Simulation summary

Pd (space group Fm-3m), (110) surface, 16.4 Å film by DFT (PBEsol) => N(E) within ~0.2 eV of E_F 2.196 states/eV per atom
ε-Ti2N (space group No. 136), (1 0 0) face, t_film = 5.0 Å by DFT (PBE) => N(E) within ~0.2 eV of E_F 1.523 states/eV per atom